According to DFT-r2SCAN, an O atom (bonded to 3 Ga; 3.62 Å from the defect) at an O vacancy with one H 2.5 Å away (charge -1; as H on metal; the missing O was bonded to 3 Ga; the metals nearest to the vacant site are Ga at 1.1 Å, Ga at 1.6 Å, Ga at 2.5 Å, Ga at 3.1 Å and Ga at 3.4 Å) in amorphous Ga2O3 (remark: not checked against measurements; a learned potential made the glass; metals trap two of the electrons; without the cell's charged background, about 0.2 eV higher per unit of positive charge; with the core hole its sign may differ) has an initial-state chemical shift of the O 1s binding energy from its mean in the defect-free film of 0.33 eV and an O 1s BE shift (initial state only, same atom, defective minus pristine) of 0.04 eV.
According to PBE0-D3(BJ)/SMD//B3LYP-D4, B–O hydrolysis assisted by H3PO4(aq) in borosilicate glass modeled as the BF2–OSi(OH)3 cluster (3 further explicit waters, etchant at 1 mol/L, associative path) (remark: this method missed its lab check) has a G_rel of the 1st intermediate (adduct, T = 25 °C, referenced to separated reactants) of -34.8 kJ/mol.
According to ωB97X-D3(BJ), the product complex of the gas-phase ligand exchange WO(CH3)Cl3 + Al(CH3)3 → WO(CH3)2Cl2 + Al(CH3)2Cl (singlet) has a relative entropy at 298 K and 1 bar (vs. separated reactants) of -197.7 J/(mol K), an additional inter-reactant Cl–Al bond distance of 2.29 angstrom, a Mayer bond index of the additional Cl–Al bond joining the two reactants of 0.63 and a Hirshfeld charge of the first reactant fragment of 0.02 e.
According to rev-vdW-DF2, the reaction Ti(CH3)2Cp2* → Ti(CH2)(CH3)Cp2* + H* on Si/Ti-terminated Ti5Si3(0001) (remark: this method puts whole depositions too far uphill; the program warned about an electronic state; a bond is so stretched that an adsorbate may be little more than its pieces; an adsorbate's ring lies on the surface, and has nearly left its metal) has a reaction energy relative to isolated adsorbed species, without coadsorbate interactions of -1.99 eV.
According to PBEsol ΔSCF on r2SCAN geometries, Si_Hf–Ta_Hf in monoclinic HfO2 (charge -1, atom: Ta with 7 O at 1.98 to 2.25 Å, part of the defect) (remark: such values missed their lab check, which had only other elements; the frozen core may make Ta's shifts 10 to 20% too large; less sure, as charge may have moved towards the hole) has a Ta 4f core-level shift with respect to Ta_Hf in the +1 charge state of -1.44 eV.
At the DFT-r2SCAN level, migration of the Ti_Ca–v_Ca pair in α-CaF2 (path: the lowest for long-range travel, charge 0) (remark: a rival form or path lies close; not checked against measurements) shows a migration volume (positive if pressure raises the barrier) of 7.3 Å³, a minimum ∂E_m/∂ε_biax over orientations, (001) plane, tensile strain positive of -104 meV/%, a rate of change of the diffusion barrier with equibiaxial tensile strain in the (001) plane, highest value over orientations of 16 meV/%, a lowest (signed) strain coefficient of the migration energy among orientations, under uniaxial tension along [110] of -78 meV/% and a (∂E_m/∂ε)_max over orientations, uniaxial stress along [110], tension positive of 87 meV/%.
At the DFT-HSE06 level, Sr_Hf–v_O in ordered Hf0.5Zr0.5O2 (No. 7) (polar orthorhombic phase, Hf and Zr in alternate (001) planes, charge -1, spin 1/2, on the O site with 2 Hf and 1 Zr at a mean 2.11 Å, about C1 symmetry, nucleus: O with 2 Hf at 2.03 to 2.23 Å and 1 Zr at 2.15 Å, 4.03 Å from the atom with the most spin) shows a smallest-magnitude principal value of the ¹⁷O hyperfine tensor of -5.53 MHz, a ¹⁷O A-tensor eigenvalue of intermediate magnitude of -5.76 MHz, a ¹⁷O A-tensor eigenvalue of largest magnitude of -11.4 MHz and a core correction A_1c to the ¹⁷O Fermi-contact hyperfine coupling of 1.20 MHz.
At the rev-vdW-DF2 level, the reaction SiClN(C(CH3)(NCH3))(CH3)* → Me-amd* + SiCl* on Sc/Si-terminated ScSi(010) (axes c < a < b) (Me-amd: N,N'-dimethylacetamidinate) (remark: this method missed its lab check; the barrier may be far too high, as the path may not begin at the reactant's lowest pose) shows an intrinsic activation energy of the surface step, from the adsorbed reactant of 0.59 eV.
According to rev-vdW-DF2//r2SCAN+rVV10, the ligand transfer F* + HCl → Cl* + HF, which hands Cl to a top Hf atom (originally bonded to 6 F) on (-111) facet of HfF4 (1.78 nm² cell) (remark: r2SCAN+rVV10 missed its lab check on barriers; the barrier may be largely the molecule's release from another site) has a ΔE‡ relative to the adsorbed state of 0.35 eV, a saddle-point energy relative to the separated reactants of 0.02 eV and an energy barrier of the back reaction from the adsorbed products of 0.07 eV.
At the DFT-r2SCAN level, Mg at the Σ9 (114)[1-10] symmetric tilt grain boundary in fcc Rh (substituting on the most open Rh site, one solute atom per 1.23 nm²) (remark: this method missed its lab check) shows a solute binding energy relative to a substitutional site in bulk Rh, negative if bound of -0.66 eV.
At the r2SCAN with semicore states level, an O atom (bonded to 4 In at 2.07 to 2.26 Å) in non-crystalline In-Zn oxide of metal composition In:Zn = 1:1 (defect-free, quenched sample 5) (remark: such values missed their lab check; a learned potential made the glass) shows a ¹⁷O C_Q of -1.47 MHz.
According to RPBE//rev-vdW-DF2, the reaction cyclo[CCHCHCHCH]* → CHCHCHCHC* on Al/Ru-terminated RuAl(110) has an intrinsic activation energy of the surface step, from the adsorbed reactant of 0.73 eV.
According to ωB97M-V//ωB97X-D3(BJ), the reactant complex of the gas-phase abstraction Ru(CH2CHCHCH2)(PhEt) + Br → Ru(cyclo[C(CHCH3)CHCHCHCHCH])(CH2CHCHCH2) + HBr (doublet; PhEt: ethylbenzene) (remark: not checked against measurements) has a relative enthalpy at 298 K (vs. separated reactants) of -115.5 kJ/mol.
At the PBEsol on HSE06 geometries level, C_O–H_i in bixbyite In2O3 (No. 206) (charge 0, spin 1/2, about C1 symmetry, nucleus: C with 1 H at 1.10 Å and 4 In at 2.16 to 2.48 Å, part of the defect and with the most spin) (remark: this charge is never the stable one) shows an A_iso(¹³C) of 55.8 MHz, an axial component b of the carbon-13 hyperfine tensor (A∥ = a + 2b) of 52.0 MHz and an atomic spin population (Voronoi partitioning) of 0.571 electrons.
At the DFT-HSE06 level, Ga_Si–S_C in 4H-SiC (4H polytype, charge 0, spin 1/2, on the hexagonal site of C and the hexagonal site of Si, about C1 symmetry, nucleus: Si with 3 C at 1.84 Å and 1 S at 2.17 Å, 3.62 Å from the atom with the most spin) (remark: may not be the lowest state of this charge; the cell is far too small for this state; sensitive to the k-mesh; the isotropic part lacks core polarization) shows a ²⁹Si principal hyperfine coupling constant (smallest in magnitude) of -2.90 MHz, a ²⁹Si principal hyperfine coupling constant (intermediate in magnitude) of -3.29 MHz and a largest-magnitude principal value of the ²⁹Si hyperfine tensor of -26.8 MHz.
According to r2SCAN+rVV10, polar orthorhombic (Pca21) ZrO2 with Al on 6.25% of the cation sites and H on 3.12% of the anion sites (stress-free, one quasi-random Zr30Al2O62H2 cell, uniform polarization reversal with oxygen crossing the cation planes, through Pbcm) has a mean anion displacement relative to the cations of 0.756 angstrom and an effective anion charge averaged over the switching path of -2.03 e.
According to rev-vdW-DF2, cleavage of the Al–EtCp bond in adsorbed Al(CH3CH(CH2)CH3)2(EtCp) to give Al(CH3CH(CH2)CH3)2* + EtCp* on NiAl(100), Al-terminated (remark: this method missed its lab check; a bond is so stretched that an adsorbate may be little more than its pieces; an adsorbate's ring lies on the surface, and has nearly left its metal; the path may not begin at the reactant's pose; further bonds break past the saddle) has an intrinsic activation energy of the surface step, from the adsorbed reactant of 0.61 eV.
According to ωB97M-V/SMD//B3LYP-D4, the aqueous cleavage of the Si-N bond of Si(OH)3-N(CH3)SiH3 (a cluster model of SiCN) by acid hydrolysis with H3O⁺ (3 further explicit waters, etchant at 1 mol/L, associative path) (remark: this method missed its lab check; ωB97M-V's Si-N barriers are far below those from measured etch rates) has an in vacuo electronic energy contribution to the free energy of activation at 25 °C of -87.9 kJ/mol, a solvation part of ΔG_act (continuum model, T = 25 °C) of 54.7 kJ/mol, a zero-point energy contribution to the Gibbs free energy of activation at 25 °C of 9.6 kJ/mol, a thermal correction to ΔH‡ at 25 °C (ZPE not included) of -2.9 kJ/mol and a −TΔS contribution to ΔG‡ at 25 °C of 58.7 kJ/mol.
According to DFT-HSE06, an As monovacancy near the interface of Al2O3-capped, Ga-terminated GaAs(001) (4.7 Å into the GaAs from interface 1, the upper cation-terminated (001) face of GaAs against Al2O3, at a site bonded to 4 Ga) (remark: one site in one model; the defect moves or rebonds away from this site) has a net magnetic moment (spin only) in charge state -2 of 1 Bohr magnetons, a closest Ga–Ga distance across the vacancy at charge -2 of 2.49 angstrom and a peak single-atom spin from Hirshfeld population analysis, on Ga, in the -2 charge state of 0.15 Bohr magnetons.
According to HSE06 ΔSCF on r2SCAN+rVV10 geometries, a Cl atom (bonded to Cl, and to O of the surface) of intact adsorbed Cl2 on hydroxylated (0001) surface of wurtzite ZnO with 5.6 bridging OH groups per nm² (coverage 0.92 per nm²) (remark: not checked against measurements; the slab has an unscreened polarization field; partly dissociated, with a bond stretched by over 18%; at best metastable, as a reacted form is lower; a bond of the surface opens; less sure, as electrons probably drifted into a level that the hole pulls down) has a ΔBE(Cl 2p3/2) vs. Cl bonded to Cl in Cl2(g) of -3.97 eV.
At the r2SCAN-D4//ωB97X-D3(BJ) level, the gas-phase reaction of IrH(PF3)3 with CH4 giving the oxidative-addition product IrH2(CH3)(PF3)3 (remark: the same calculation in ωB97M-V missed its lab check on activation energies) shows a H(TS) − H(separated reactants) at 298 K on the singlet (S = 0) surface of 45.4 kJ/mol.
According to HISS, H_i defect in amorphous In-Si oxide, cation ratio In:Si = 14:1 (152-atom sample no. 2, Fermi level at the conduction band minimum, against ½H2) (remark: a learned potential made the glass; the activation energy is too high, to judge by measurements on In-Ga-Zn oxides) has a ΔE_f(min) + ΔE_m(long-range) for charge state +1 of 0.26 eV.
At the r2SCAN+rVV10//rev-vdW-DF2 level, CH3N(CH)CH3* → N(CH3)2* + CH* on the Al/Cu-terminated θ-CuAl2(101) surface (remark: not checked against measurements) shows a reaction energy relative to isolated adsorbed species, without coadsorbate interactions of -0.61 eV.
At the harmonic transition-state theory on r2SCAN+rVV10//rev-vdW-DF2 level, the reaction WOF4* + Si* -> WOF3* + SiF* on silicon-terminated tetragonal WSi2(112) precovered with 14.5 Si/nm² (1.24 nm² cell) (remark: the same calculation in rev-vdW-DF2 missed its lab check on clean surfaces' barriers; an adsorbed state may be short-lived; the surface itself rearranges; the layer rearranges into a higher form than its reference, and a lower one may exist; the search may have missed a lower arrangement of the layer; may be too fast, as any rise to the separated fragments isn't counted) shows a log10(k_f/s⁻¹) at 200 °C, per site at unit coverages of 1.2, a log10(k_f/s⁻¹) at 300 °C, per site at unit coverages of 3.3 and a log10(k_f/s⁻¹) at 400 °C, per site at unit coverages of 4.7.
At the HSE06 ΔSCF on r2SCAN+rVV10 geometries level, an O atom (bonded to 2 H, and to Ti of the surface; donating 2 H bonds to O) of intact adsorbed H2O on TiO2(101) (anatase, clean surface) (coverage 0.86 per nm²) shows a BE(O 1s) relative to E_vac of the surface prior to adsorption (single-line experimental calibration) of 539.45 eV and a XPS chemical shift of O 1s from the substrate component of 3.81 eV.
According to DFT (LDA), V- and N-doped o-ZrO2 (Pca2₁), V on 6.25% of cation sites and N on 3.12% of anion sites (stress-free, one quasi-random Zr30V2O62N2 cell, uniform polarization reversal through the tetragonal structure) (remark: the same calculation in r2SCAN+rVV10 missed its lab check; real films switch at far lower fields) has a forward-switching intrinsic E_c, from the steepest gradient of the energy–polarization path of 12.5 MV/cm and an intrinsic E_c from the steepest slope of the path (backward) of 12.8 MV/cm.
At the HSE06-D3(BJ)//r2SCAN+rVV10 with a CCSD(T) cluster correction level, the reaction I* + H* → HI(g) (recombinative desorption) at two bonded surface atoms (Ge-I and Sn-H) on otherwise H-covered Ge(110) (1.36 nm² cell) (remark: not checked against measurements) shows a reaction energy including product desorption of 2.01 eV, a ΔE_rxn (adsorbed products, before desorption) of 1.57 eV and a desorption energy of the volatile product of 0.45 eV.
According to r2SCAN+rVV10, the band of the antisymmetric C-H stretch of CH3 bonded to C (2 modes per cell) at the reacting site after the step Pt(MeCp)Me3 → Pt(MeCp)Me2* + Me* on Ru(0001) with hcp-site O at one-quarter-monolayer coverage in a (2×2) arrangement (1.0 nm² cell) (remark: the product may have lower forms) has an average length of the stretching bonds of 1.093 angstrom and a Cartesian interatomic force constant along the bond of 29.9 eV/Å².
At the LAK on r2SCAN geometries level, an O atom (bonded to 4 In; 3.46 Å from the defect) at an O vacancy (charge +2; the missing O was bonded to 2 In and 1 Zn; nearest metals Zn at 1.9 Å, In at 2.2 Å, In at 2.3 Å, In at 3.2 Å and In at 3.5 Å) in amorphous In-Ga-Zn oxide (In:Ga:Zn = 10:1:1) (remark: such values missed their lab check; a learned potential made the glass) shows a ¹⁷O C_Q of 1.73 MHz.
According to rev-vdW-DF2//r2SCAN+rVV10, the reaction As(CH3)3(g) → As(CH3)2* + CH3* (dissociative adsorption; As(CH3)2 goes to the Sb atom and CH3 to the Ga atom) at two bonded surface atoms (bare Ga and bare Sb) on bare GaSb(110) (1.58 nm² cell) (remark: not checked against measurements; one fragment hasn't reached its own site; other bonds change too) has a reaction energy with the separated reactants as the zero of energy, to the product of 1.16 eV.
According to DFT-r2SCAN, an O atom (bonded to 3 In; 2.86 Å from the defect) at interstitial H (charge -1; as H on metal; nearest metals Zn at 1.6 Å, In at 2.0 Å, In at 3.3 Å, In at 3.3 Å and Zn at 3.4 Å) in amorphous InGaZnO_x (In/Ga/Zn molar ratio 5/1/6) (remark: not checked against measurements; a learned potential made the glass; usually not the lowest form at this charge; without the cell's charged background, about 0.2 eV higher per unit of positive charge; with the core hole its sign may differ) has an initial-state chemical shift of the O 1s binding energy from its mean in the defect-free film of -0.53 eV and an O 1s BE shift (initial state only, same atom, defective minus pristine) of 0.12 eV.
At the ωB97M-V/SMD//B3LYP-D4 level, the first transition state in the aqueous cleavage of the Si-Si bond of SiHF2-SiH3 (a cluster model of silicon) by F⁻ with NH4⁺ (3 further explicit waters, etchant at 1 mol/L, its parts already together, associative path; at this point: Si-F forms and Si-O forms) shows a Wiberg index of the scissile Si–Si bond to the leaving group of 0.92, an IAO charge on the central Si atom of 1.29 e and an IAO charge on the leaving Si of 0.33 e.